amorphous In-Ga-O with In:Ga = 1:2, Ga atom (bonded to 5 O; 2.51 Å from the defect) at interstitial H (charge +1; as a hydroxyl; nearest metals Ga at 2.5 Å, Ga at 2.7 Å, Ga at 2.7 Å, In at 2.7 Å and Ga at 3.3 Å) | r²SCAN (remark: such values missed their lab check; a learned potential made the glass) | quadrupole coupling C_Q of ⁷¹Ga: -11.5 MHz | field-gradient asymmetry η: 0.42
the reaction Si3H8* → SiH3SiH2SiH2* + H* on Si-terminated C54-TiSi2(111) precovered with 3.7 N(CH3)2 per nm², 1.36 nm² cell | r²SCAN+rVV10//rev-vdW-DF2 (remark: the same calculation in rev-vdW-DF2 missed its lab check on clean surfaces' barriers; the surface itself rearranges; the layer rearranges into a higher form than its reference, and a lower one may exist; any barrier to entering the layer is left out) | energy of the transition state relative to the gas-phase reactant: 0.62 eV
wurtzite ZnO (space group P63mc), Ag on Zn's site next to Al on Zn's site, charge +1, C1 symmetry, local vibrational mode: the 2nd highest of 8, mainly a stretch of O-Al | PBEsol at r²SCAN's lattice (remark: its lab check passed, but had no case like this) | harmonic wavenumber: 666 cm-1
the reaction CH3* → CH2* + H* on Si/Ti-terminated Ti5Si3(0001) | r²SCAN+rVV10//rev-vdW-DF2 (remark: the same calculation in rev-vdW-DF2 missed its lab check; run without spin, with rev-vdW-DF2's change with spin added; the program warned about an electronic state) | activation barrier from the adsorbed reactant: 1.12 eV
HfC (space group Fm-3m), Os migration by the vacancy mechanism, on Hf's site, paired with a vacancy of Hf | r²SCAN | Bader charge of Os (at the transition state): 0.55 e | magnetic moment of Os (at the transition state): 0 μB | relaxation volume (at the transition state): 0.6 Å³ | shortest Os-C distance (at the transition state): 2.08 Å
cubic Y2O3 (space group Ia-3, no. 206), Zn-for-Y substitution (Zn(Y)), Y site with O coordination number 6 and average bond distance 2.28 Å, supercell moment 1 μB for charge -2, 0 μB for charge -3 | HISS (remark: it has rearranged away from the named sites; one charge is never the lowest (negative U); this method missed its lab check) | transition level above valence band (-2/-3): 5.91 eV | transition level below conduction band (-2/-3): 0.51 eV
rutile TiO2, Pt-for-Ti substitution (Pt(Ti)), charge +2, spin 1, about C1 symmetry, nucleus: O with 1 Pt at 1.96 Å and 2 Ti at 1.97 to 1.99 Å, 2.52 Å from the atom with the most spin, mean of 2 alike | HSE06 | isotropic ¹⁷O hyperfine coupling a: -1.53 MHz | axial ¹⁷O hyperfine coupling b (A∥ = a + 2b): -5.81 MHz | quadrupole coupling eQVzz/h of ¹⁷O: -6.39 MHz | field-gradient asymmetry η: 0.32 | net spin on the atom (in its Voronoi cell): 0.053 electrons | net s spin on the atom (in its PAW sphere): 0.001 electrons
Mo5Si3 (space group I4/mcm, no. 140), W5Si3-type crystal, [001] tensile test, cell otherwise free to relax | r²SCAN (remark: not checked against measurements; in r2SCAN an instability sets in before the peak) | engineering tensile strain at the peak stress: 37.5 %